compound  symmetry  system  functional  minimum Hf–Hf separation [Å]
Hf2Nb16C15  C2/m  middle pair  DFT-r2SCAN  4.347